Simulation summary

Within rev-vdW-DF2, the niobium tungsten sulfide NbW2S6 in P-3m1 (at 3 GPa) is found to have a volume of 17.2 Å³ per atom.

Within PBE, ordered TiSi0.5Ge0.5 in Pmmm (+0.5% biaxial strain in the (001) plane) is found to have a density of electronic states g(E) within roughly 0.2 eV on either side of the Fermi level of 0.611 states/eV per atom, a strain-induced change in total energy of 0.457 meV atom⁻¹ and an average of the two in-plane principal stresses (tension taken as positive) of 0.887 GPa.

CLi6Se in P-6m2 (at 9 GPa) was studied in r2SCAN, where its volume equals 11.1 Å³ per atom.

Ge in P43212 (-1.2% uniaxial strain along [110]) was studied in CHGNet 0.3.0 (machine-learned potential) (remark: doubtful: it relaxed to a cell whose proportions differ from the given one's by over 8%), where its softest optical mode frequency at q = 0 (negative if unstable) equals 19.03 cm^-1.